DFT results

- diamond cubic Si [Fd-3m, #227], H–Fe defect pair (H_{i}–Fe_{i}), charge +1, spin 1, about Cs symmetry, nucleus: Si with 4 Si at 2.34 to 2.53 Å and 1 Fe at 2.35 Å, 2.35 Å from the atom with the most spin: PBEsol on HSE06 geometries (remark: rough, as it's sensitive to the k-mesh; the isotropic part lacks core polarization) isotropic HFCC of ²⁹Si 8.74 MHz, ²⁹Si dipolar hyperfine coupling T (A∥ = a_iso + 2T) -1.67 MHz